Calculated properties

r²SCAN on HSE06 geometries run on anatase (titania), Cu substituting for Ti (CuTi), charge -2, spin 1/2, about C2v symmetry, nucleus: Ti with 6 O at 1.86 to 2.01 Å, 3.71 Å from the atom with the most spin, mean of 2 alike finished: integrated spin magnetization in the atom's Voronoi volume = 0.015 electrons
scalar-relativistic CCSD(T) run on two-atom system of uncharged Co and Lu in free space, lowest state identified, spin-unrestricted SCF (remark: unlike r2SCAN's) finished: number of spin-up minus spin-down electrons with the atoms 0.3 Å apart = 2
DFT-PBEsol run on Sb segregated at the Σ5 (210)[001] symmetric tilt grain boundary in fcc Cu, 1 solute atom per 0.86 nm² (remark: the same calculation in r2SCAN missed its lab check) finished: solute segregation energy to the lowest-energy site from a substitutional site in bulk Cu (negative if bound) = -0.92 eV
DFT-r2SCAN run on amorphous indium zinc oxide with an atomic In:Zn ratio of 1:3, O atom (bonded to 1 In and 3 Zn; 3.27 Å from the defect) at an O vacancy holding one H (charge -1; as H on metal; the missing O was bonded to 1 In and 3 Zn; nearest metals Zn at 1.5 Å, Zn at 2.0 Å, Zn at 2.1 Å, In at 2.1 Å and In at 3.5 Å) (remark: such values missed their lab check; a learned potential made the glass; it may ionize in a larger cell; metals trap two of the electrons, and in HSE06 such forms are almost never as stable as charge +1) finished: ¹⁷O quadrupolar coupling constant C_Q = 2.97 MHz, asymmetry parameter η of the electric field gradient tensor = 0.89
optB88-vdW//rev-vdW-DF2 run on SiH3SiHSiH3/CoSi2(111) (Si-terminated, Si precoverage 16.1 nm⁻²), 1.12 nm² surface supercell (remark: the same calculation in rev-vdW-DF2 missed its lab check on clean surfaces) finished: formation energy w.r.t. SiH4(g) + H2(g) = -0.95 eV
r²SCAN-D4//ωB97X-D3(BJ) run on gas-phase dissociative ionization e⁻ + GaMe2(NEtMe) → GaMe(NEtMe) + CH3⁺ + 2 e⁻ (remark: not checked against measurements) finished: thermochemical onset at 0 K = 13.16 eV
r²SCAN + a Boltzmann size-effect model run on V3B2 (P4/mbm), (111) top surface, current in that plane and perpendicular to [10-1], single crystal with fully diffuse surfaces (remark: not checked against measurements; its bulk resistivity comes from a calculation that missed its lab check) finished: electrical resistivity as a 5 nm thin film at 295 K = 28.7 μΩ-cm, electrical resistivity as a 10 nm thin film at 295 K = 20.2 μΩ-cm, electrical resistivity as a 20 nm thin film at 295 K = 15.6 μΩ-cm
PBE0-D3(BJ)//ωB97X-D3(BJ) run on AlCl⁻ formation from gaseous AlCl(PH3) by electron-induced dipolar dissociation with loss of PH3⁺ (remark: not checked against measurements) finished: thermochemical onset at 0 K = 9.62 eV
r²SCAN+rVV10 run on N in place of O at the 180° domain wall on (010) in polar orthorhombic (Pca21) Hf0.5Zr0.5O2, with the tetragonal pattern kept and the polar layers in register, cations ordered in planes that alternate along c, at -2% biaxial strain across the polar axis, charge -1, defect at (0.25, 0.75, 0.25) of the non-polar parent's cell, 3-fold O site, one defect per 53 Å² of wall, wall moving with oxygen staying in its cation tetrahedron (remark: not checked against measurements; the periodic cell distorts the wall's potential step; a lower state, in which the wall leaves or distant rows reverse, isn't counted; corrected for a drift in the clean cell's energy; uncorrected for its images' field, which can attract the wall) finished: activation energy for the domain wall to step through the defect (easier direction) = 0.011 eV, energy barrier for the domain wall to step through the defect in the harder direction = 0.392 eV
rev-vdW-DF2 run on SiBr3(ads) on TiSi2(021) (C49 structure, Si termination, a < c < b) (remark: some starts fell apart, so it may be short-lived) finished: nearest-neighbor distance from adsorbate Si to surface Si = 2.34 Å, longest Br-Si bond length in the adsorbate = 2.26 Å
ωB97M-V/SMD//B3LYP-D4 with no outer waters run on aqueous conversion of [NbOF3(H2O)2] (distorted octahedral, singlet) to [NbOF3(H2O)] (square pyramidal, singlet), equation balanced using liquid H2O (remark: not checked against measurements) finished: ΔG°(25 °C) = 19.1 kJ mol⁻¹
r²SCAN+rVV10//rev-vdW-DF2 run on the reaction MoF6* → MoF5* + F* on Mo(110) precovered with 5.3 NH per nm², 1.12 nm² cell (remark: the same calculation in rev-vdW-DF2 missed its lab check on clean surfaces' barriers; the layer rearranges into a higher form than its reference, and a lower one may exist; DFT didn't follow the whole path; the saddle is mainly another motion than the bond's breaking) finished: E_TS − E_IS, with the adsorbed reactant as initial state = 0.00 eV
DFT (LDA) run on polar orthorhombic (Pca21) HfO2, (101) film at -2% biaxial strain, uniform polarization reversal with oxygen crossing the cation planes, through Pbcm (remark: the same calculation in r2SCAN+rVV10 missed its lab check; real films switch at far lower fields) finished: forward-switching intrinsic E_c, from the steepest gradient of the energy–polarization path = 16.2 MV/cm, E_c (intrinsic, max. path slope, backward) = 16.4 MV/cm
ωB97M-V/SMD//B3LYP-D4 run on fifth intermediate in the aqueous cleavage of the Si-N bond of Si(NHSiH3)2F-NHSiH3 (a cluster model of silicon nitride) by water (helped by H3PO4), 3 further explicit waters, etchant at 1 mol/L, associative path; at this point: adduct finished: Si-N WBO (bond to leaving group) = 0.43, intrinsic atomic orbital (IAO) charge on the Si center = 1.77 e, net atomic charge of the leaving N from IAO population analysis = -0.91 e
ωB97M-V/SMD//B3LYP-D4 run on aqueous cleavage of the Si-C bond of Si(OH)3-CH2NH2 (a cluster model of a low-k film, as made or after a plasma) by water, associative mechanism, in pure water, 3 extra water molecules treated explicitly (remark: this method missed its lab check) finished: electronic complexation energy (reactant complex minus separated reactants) = -60.2 kJ mol⁻¹, ΔE‡_el (separated reactants → TS1, Si-O bond formation) = -5.6 kJ mol⁻¹, ΔE_elec of the intermediate (adduct) vs. separated reactants = -47.6 kJ mol⁻¹, electronic energy of the second transition state (Si–C bond breaking with hydrogen transfer) with respect to the isolated reactants = 42.5 kJ mol⁻¹, electronic energy of the exit-channel complex relative to the separated-reactant asymptote = -165.8 kJ mol⁻¹
DFT-r2SCAN run on a-InGaZnO4 obtained at a quenching rate of 270 K ps⁻¹, 16 non-hydroxyl O atoms (those within 4 Å of the defect) at an O vacancy holding two H (charge +2; as one H on metal and a hydroxyl; the missing O was bonded to 2 In and 2 Zn; nearest metals Zn at 1.7 Å, Zn at 1.9 Å, In at 2.9 Å, In at 3.4 Å and Ga at 3.5 Å) (remark: not checked against measurements; a learned potential made the glass; includes a lasting rearrangement of the glass; without the cell's charged background, about 0.2 eV higher per unit of positive charge) finished: mean initial-state chemical shift in O 1s binding energy with respect to the same sites in the defect-free host = 0.05 eV
DFT-HSE06 run on 3R-tantalum carbosulfide, structure optimized with r2SCAN (remark: without dispersion, so weakly bound layers or chains may lie too far apart) finished: ρ₀λ product along a (constant mean free path approximation) = 13.4 ×10⁻¹⁶ Ω m², ρλ along the c axis at constant λ = 360 ×10⁻¹⁶ Ω m², ρλ product (constant mean free path, from the direction-averaged conductivity) = 19.7 ×10⁻¹⁶ Ω m²
DFT-r2SCAN run on P at the Ru(0001)/TiN(111) coincidence interface with N-terminated TiN, energetically preferred site, 1.01 nm² of interface per solute atom, 16:13 surface cells matched at 13.9°, mismatch strain of 0.3% and 0.3% taken up by TiN (remark: an idealized interface, with no sites tried inside the TiN) finished: r_min(P–Ru) measured from the solute = 2.26 Å, r_min(P–N) measured from the solute = 2.85 Å, Bader charge of solute P = -0.10 e, P solute Voronoi volume = 13.1 Å^3
DFT-r2SCAN run on trigonal tantalum hemicarbide (Ta2C) (No. 164), Cu diffusion via vacancies, substitutional on the Ta site, paired with V_Ta (remark: this method missed its lab check) finished: activation energy of diffusion at a fixed vacancy concentration = 2.51 eV
rev-vdW-DF2 run on 2×1-reconstructed (100) face of germanium with one hydrogen atom chemisorbed on every dimer atom, band of the antisymmetric deformation of CH3 bonded to N (mixed with the antisymmetric deformation of CH3 bonded to C; scissor of CH2 bonded to C and N; the higher in wavenumber of 2 such; 4 modes per cell) at the reacting site after the step Ge-H* + Hf(NEtMe)4 → Ge-Hf(NEtMe)3* + HNEtMe, 1.3 nm² supercell (remark: the product may have lower forms) finished: ω_harm (intensity-weighted mean) = 1458 cm^-1
RPBE run on fcc Ir/fcc Al (111) interface, bottom-up, ≤ 1.9% lattice strain, aligned close-packed directions (remark: the same calculation in r2SCAN missed its lab check; an idealized interface) finished: work of adhesion between the lower Ir and the upper Al = 4.35 J m-2
r²SCAN+rVV10 run on carbon-doped oxide (SiCOH) with one CH3 for every three Si (amorphous Si30C10O55H30 model), one HCl molecule, guest at the saddle point in one glass model's migration bottleneck, inside a ring with 13 Si and 13 O members, centred 1.07 Å from the nearest atom before gas insertion, tightest contact H to O 1.76 Å (remark: the glass is a bond-switching model; one of the path's saddles is unconfirmed, so the barrier may be too low; the top is approximate, as no saddle converged) finished: highest harmonic vibrational wavenumber of the guest in the rigid glass = 2580 cm^-1, ω_harm of the guest (2nd highest mode, fixed host) = 600 cm^-1, 3rd highest harmonic frequency of the guest (host atoms fixed) = 440 cm^-1, 4th highest harmonic frequency of the guest (host atoms fixed) = 170 cm^-1, 5th highest harmonic frequency of the guest (host atoms fixed) = 70 cm^-1
r²SCAN+rVV10 run on α-cristobalite SiO2(101) with 4.9 single silanols per nm², reaction O-Hf(NEt2)3* + H → O-Hf(NEt2)2(NEtCHMe)* + H2 (hydrogen abstraction by a radical; following O-H* + Hf(NEt2)4 → O-Hf(NEt2)3* + HNEt2; the grafted Hf is bonded to one O and one OH of the surface), 1.63 nm² cell (remark: not checked against measurements) finished: reaction energy after desorption of the gaseous product, relative to the separated reactants = -0.79 eV, reaction energy from separated reactants to adsorbed products, before desorption = -0.83 eV, E_des of the gaseous product = 0.05 eV
r²SCAN+rVV10 run on P21/c HfO2 with 12.5% of the cations replaced by Gd, charge-balanced by O vacancies at 3.12% site concentration, in-plane cell vectors of the polar phase's (001) plane scaled by 0% biaxial strain, own orientation of lowest energy, one special quasi-random Hf28Gd4O62 cell finished: average Bader charge per Gd atom = 2.20 e, average Bader charge per Hf atom = 2.71 e, average Bader charge per O atom = -1.37 e